AlN(0001) with 75% of the surface Al atoms bearing NH2 and 25% bearing NH3, bis(dimethylamino)dimethylsilane adsorbed, A = 1.00 nm² per cell; transition-state theory on HSE06-D3(BJ)//r²SCAN+rVV10 (remark: not checked against measurements; the polar slab has an unscreened field); Arrhenius E_des for intact molecular desorption at 250 °C: 0.49 eV; log10(k_des/s⁻¹) for molecular desorption at 150 °C: 11.8; log10(k_des/s⁻¹) for molecular desorption at 250 °C: 13.0